crystal; symmetry; functional; theoretical direct gap E_g^dir [eV]; theoretical band-gap energy (incl. SOC) [eV]
CuCsS₄; P2₁2₁2₁; HSE06 hybrid DFT; 2.88; 2.84